Calculated properties

We ran RPBE//rev-vdW-DF2 on the reaction Ru(PhEt)(chd)* → Ru(PhEt)* + chd* on Ru(10-15) precovered with 5.9 CO per nm² (1.69 nm² cell, PhEt: ethylbenzene, chd: 1,3-cyclohexadiene) (remark: the barrier may be far too high, as the path may not begin at the reactant's lowest pose; the barrier may be far too high, as the top wasn't joined to the reactant; no saddle, as the path falls straight to the products) and found that its energy of the proposed path's top relative to the gas-phase reactant is 0.96 eV. We ran rev-vdW-DF2 on the reaction Al(CH3)2Cl* → Al(CH3)2* + Cl* on Al/Sc-terminated Al3Sc(111) precovered with 10.3 Sc per nm² (1.16 nm² cell) (remark: this method missed its lab check on clean surfaces' barriers; no saddle was found on the path) and found that its energy of the proposed path's top relative to the gas-phase reactant is -2.84 eV. When the reaction SiBr3I* → SiBr3* + I* on Si/Ti-terminated C54-TiSi2(131) (axes a < b < c) is calculated with rev-vdW-DF2 (remark: this method missed its lab check; it probably has a faster way to split; no saddle, as the path falls straight to the products; the top lies below the separated reactants or products), the energy of the proposed path's top relative to the gas-phase reactant is -2.59 eV.